Calculated properties

Ti$_{2}$CN in P4/mmm by GFN1-xTB (tight binding) => compression modulus 257 GPa